TASK run on BaSr2CaHf2Ti2O12 (space group R3m, rhombohedral) finished: computed lowest direct bandgap = 3.472 eV